First-principles data

## SrHClF2 [P21/m]
DFT-r2SCAN results
computed Eg: 6.29 eV

## Ti4MnAl3 [P4/mmm]
DFT-r2SCAN results
computed Eg: 0.00 eV

## GaPd₉V₂ [#123]
DFT-r2SCAN results
computed Eg: 0.00 eV

## ReThCl [#164]
DFT-HSE06 results
computed Eg: 0.00 eV

## Cr₃N₂ [#12]
DFT-HSE06 results
computed Eg: 0.00 eV

## Ba₄Al₃TiO₂₀P₄F₄ [#2]
DFT-HSE06 results
computed Eg: 0.63 eV

## HgIrF6 [R-3]
DFT-HSE06 results
computed Eg: 2.00 eV

## SnInAg₂Se₄ [#31]
DFT-HSE06 results
computed Eg: 0.00 eV

## Rb₃FrH₄ [#139]
DFT-HSE06 results
computed Eg: 3.24 eV

## NpScCdO₆ [#163]
DFT-HSE06 results
computed Eg: 2.89 eV

## PuGaTl₂Br₆ [#14]
r²SCAN+U results
computed Eg: 1.71 eV

## RhGeO₄ [#109]
DFT-HSE06 results
computed Eg: 0.45 eV